{"compound": "Si(111), with one H on each top Si atom", "system": "etch step (*Si)GeBr3 + H2O(g) → *SiH + GeBr3(OH)(g) (H2O breaking the last Ge-Si back bond), 1.15 nm² cell", "method": "transition-state theory on rev-vdW-DF2//r²SCAN+rVV10", "remark": "r2SCAN+rVV10 missed its lab check on barriers", "log₁₀ of the barrier-crossing rate (s⁻¹ per free site) from the gas phase at 25 °C and 1 Torr": -30.5, "log₁₀ of the barrier-crossing rate (s⁻¹ per free site) from the gas phase at 250 °C and 1 Torr": -16.3, "log₁₀ of the barrier-crossing rate (s⁻¹ per free site) from the gas phase at 600 °C and 1 Torr": -8.6, "log10(k/s⁻¹) for barrier crossing from the adsorbed state at 25 °C": -24.9, "log10(k/s⁻¹) for barrier crossing from the adsorbed state at 250 °C": -9.5}
{"compound": "SiO2(101) (α-cristobalite, 4.9 F/nm²)", "system": "etch step (*O)2SiF2 + FNO(g) → (*O)SiF3 + *ONO (FNO breaking the Si-O back bond; once the site has reacted with 1 HF), 1.63 nm² slab model", "method": "transition-state theory on HSE06-D3(BJ)//r²SCAN+rVV10 with a ωB97M-V cluster correction", "remark": "r2SCAN+rVV10 missed its lab check on barriers; a lower path may exist", "log₁₀ of the barrier-crossing rate (s⁻¹ per free site) from the gas phase at 25 °C and 1 Torr": -9.5, "log₁₀ of the barrier-crossing rate (s⁻¹ per free site) from the gas phase at 250 °C and 1 Torr": -5.2, "log₁₀ of the barrier-crossing rate (s⁻¹ per free site) from the gas phase at 600 °C and 1 Torr": -2.7, "log10(k/s⁻¹) for barrier crossing from the adsorbed state at 25 °C": -1.2}
{"compound": "Si0.5Ge0.5(100)-(2×1), with one H on each dimer atom", "system": "etch step (*Ge)2(*GeH)SiH + HF(g) → (*Ge)2SiHF + *GeH2 (HF breaking the Si-Ge dimer bond), initial first coordination shell of one Si: H at 1.49 Å and Ge at 2.38, 2.39, 2.44 Å, in-plane cell area 1.22 nm²", "method": "transition-state theory on r²SCAN+rVV10", "remark": "this method missed its lab check on barriers; one random arrangement of the alloy", "log10 r (r in s⁻¹ per free site) from the gas phase at 1 Torr, 25 °C": -16.8, "log10 r (r in s⁻¹ per free site) from the gas phase at 1 Torr, 250 °C": -8.1, "log10 r (r in s⁻¹ per free site) from the gas phase at 1 Torr, 600 °C": -3.4, "log10(k/s⁻¹) from the adsorbed state at 25 °C": -11.3, "log10(k/s⁻¹) from the adsorbed state at 250 °C": -1.3}